cubic Laves phase GdIr2 | LAK | net magnetic moment 2.3 μB per atom [experiment: saturation moment per atom = 2.3 μB (MgCu2 type, 0 K)]
vanadium(III) oxychloride (VOCl) in Pmmn, orthorhombic | r2SCAN+U+rVV10 (remark: in its own antiferromagnetic order) | net magnetic moment 0.0 μB per atom
alpha-VIr | rVV10 | net magnetic moment 0.0 μB per atom
barium manganese phosphide BaMn2P2 in I4/mmm, tetragonal | rVV10 | net magnetic moment 0.6 μB per atom